| compound | symmetry | functional | orbital moment of the most magnetic atom in PBEsol [μB] |
|---|---|---|---|
| rhombohedral intermetallic Ir₂MnAl | R-3m | PBEsol with spin-orbit coupling in second variation | 0.078 |